First-principles data

Compound, Symmetry, Case, Theory, Remark, Result
ordered Sr0.5Ca0.5Ga, Amm2, -, DFT (r2SCAN), -, D(E) averaged from about 0.2 eV below to about 0.2 eV above EF 0.460 states/eV per atom; mean Fermi speed 5.327 10⁵ m/s
YZrBi, P4/nmm, "(100) surface, 4.3 Å film", N12, -, D(E) averaged from about 0.2 eV below to about 0.2 eV above EF 1.578 states/eV per atom
Al6Ti, C2/m, "(100)-oriented surface, 4.7 Å film", WC, doubtful, D(E) averaged from about 0.2 eV below to about 0.2 eV above EF 0.607 states/eV per atom
Co, P6/mmm, "(10-10)-oriented surface, 11.2 Å film", DFT (r2SCAN), -, D(E) averaged from about 0.2 eV below to about 0.2 eV above EF 0.845 states/eV per atom; DOS spin polarization near EF -70.45 %; maximum local spin moment 1.926 μ_B
Y5PtAu4, P4/mmm, "(101) surface, 3.5 Å film", DFT (r2SCAN), -, D(E) averaged from about 0.2 eV below to about 0.2 eV above EF 1.315 states/eV per atom
beta-TcCl3, -, -, DFT (LDA), -, D(E) averaged from about 0.2 eV below to about 0.2 eV above EF 1.047 states/eV per atom
Rh3BSn, P4/mbm, -, hybrid DFT (HSE06), -, D(E) averaged from about 0.2 eV below to about 0.2 eV above EF 0.180 states/eV per atom
WVAsP, Pmn2_1, "(010)-oriented surface, 5.7 Å film", DFT (LDA), -, D(E) averaged from about 0.2 eV below to about 0.2 eV above EF 0.873 states/eV per atom